Simulation summary

| formula | system | method | remark | EF − EV [eV] | electron conductivity effective mass [m₀] | unscreened plasma frequency [eV] |
|---|---|---|---|---|---|---|
| InAlP2 (P-4m2) with Si on 6.25% of the Al sites (6.8×10²⁰ cm⁻³) | ordered alloy, periodic array of neutral dopants, at the undoped r2SCAN lattice, no spin-orbit coupling | LAK on r2SCAN geometries | the same calculation in HSE06 missed its lab check; the sampled k-points may miss some valleys | 2.480 | 0.545 | 1.31 |